Formula	Space group	Method	Result	lab value
monoclinic Ba₄F₂₅In₄NORaSr	#6	r2SCAN meta-GGA	density 5.65 g/cm^3; E_coh per atom 4.65 eV atom⁻¹	-
orthorhombic Ag₄BaHf	#65	r2SCAN meta-GGA	density 8.42 g/cm^3; decomposition energy ΔE_d (compound minus competing phases) 99 meV/atom; E_coh per atom 3.40 eV atom⁻¹; DOS at E_F 0.51 per eV per atom	-
rhombohedral Ag₃GeO₅Sc	#166	r2SCAN meta-GGA	density 6.62 g/cm^3; decomposition energy ΔE_d (compound minus competing phases) 185 meV/atom; E_coh per atom 4.48 eV atom⁻¹	-
trigonal CuInSe₂	#156	r2SCAN+rVV10	density 6.35 g/cm^3; decomposition energy ΔE_d (compound minus competing phases) 92 meV/atom; E_coh per atom 3.49 eV atom⁻¹	CuInSe2 (I-42d): cohesive energy 3.239 eV per atom (heat of atomization); CuInSe2 (chalcopyrite, I-42d): density 5.77 g/cm³
cubic LiMn₃	#225	r2SCAN meta-GGA	density 4.87 g/cm^3; decomposition energy ΔE_d (compound minus competing phases) 76 meV/atom; E_coh per atom 2.74 eV atom⁻¹; DOS at E_F 0.34 per eV per atom	-
Sr4CoFeN4	Cm	r2SCAN meta-GGA	density 4.79 g/cm^3; decomposition energy ΔE_d (compound minus competing phases) 50 meV/atom; E_coh per atom 4.26 eV atom⁻¹	-
tetragonal GaN₆P₃	#96	r2SCAN+rVV10	density 3.86 g/cm^3; decomposition energy ΔE_d (compound minus competing phases) -46 meV/atom; E_coh per atom 4.80 eV atom⁻¹	-
cubic As₂S₃Si₃	#225	r2SCAN+rVV10	density 2.25 g/cm^3; decomposition energy ΔE_d (compound minus competing phases) 73 meV/atom; E_coh per atom 4.12 eV atom⁻¹	-